DFT results

optB88-vdW run on Nb6SiC2N3 (space group Amm2) (remark: doubtful: it includes the strain energy of another functional's geometry) finished: enthalpy of mixing ΔH_mix from the Amm2 end members Nb2CN and Nb2SiN = 109.4 meV/atom